Computed values

Compound; Space group; Case; Method; Remark; Result
α-cristobalite SiO2(101) slab with single (Q3) silanols at a coverage of 4.9 nm⁻²; -; "surface O atom (bonded to H and Si, and to Hf of the adsorbate; donating an H bond to O; level with the adsorbate-free surface's top heavy atom) beside the adsorbed product of the step O-Hf(NEtMe)3* + N2H4 → O-Hf(NEtMe)2(NHNH2)* + HNEtMe (earlier: Hf(NEtMe)4 binds at O-H and loses NEtMe as HNEtMe), coverage 0.61 per nm²"; r2SCAN on r2SCAN+rVV10 geometries; the product may have lower forms; "Bader effective charge of oxygen in the ground state -1.49 e; Q_Bader of O (final state, incl. core-hole charge) -0.91 e"
clean amorphous InGaZnO4; -; O atom (bonded to C) of intact adsorbed CO, coverage 0.86 per nm²; r2SCAN on r2SCAN+rVV10 geometries; "one small patch, and a learned potential made the glass; a bond of the surface opens"; "Bader effective charge of oxygen in the ground state -1.15 e; Q_Bader of O (final state, incl. core-hole charge) -0.67 e; increase in the adsorbate's Bader electron population with the core hole (an overestimate of the charge transfer) 0.52"
monoclinic hafnium dioxide; P21/c; O–O complex (O_i–O_i), charge -2; DFT-r2SCAN; -; "O Bader charge averaged over 2 atoms located 0.7 Å from the center of the defect -0.69 e; O Bader charge averaged over 2 atoms located 2.3 Å from the center of the defect -1.28 e; Hf Bader charge averaged over 3 atoms located 2.3 Å from the center of the defect 2.64 e; O Bader charge averaged over 2 atoms located 2.5 Å from the center of the defect -1.29 e; QTAIM charge of a single O atom 2.8 Å away from the defect centre -1.29 e; QTAIM charge of a single Hf atom 2.8 Å away from the defect centre 2.63 e"
β-gallia; -; H at an interstitial site (H_i), charge +1; DFT-r2SCAN; -; "QTAIM charge of a single O atom 1.1 Å away from the defect centre -1.32 e; QTAIM charge of a single O atom 1.4 Å away from the defect centre -1.30 e; Ga Bader charge averaged over 2 atoms located 2.4 Å from the center of the defect 1.91 e; average Bader charge of 2 Ga atoms 2.5 Å from the defect center (lower-valued of 2 types at that distance) 1.90 e; q_Bader(Ga) for one atom 2.5 Å from the defect center (higher of 2 distinct values at this distance) 1.99 e; O Bader charge averaged over 4 atoms located 2.6 Å from the center of the defect -1.31 e"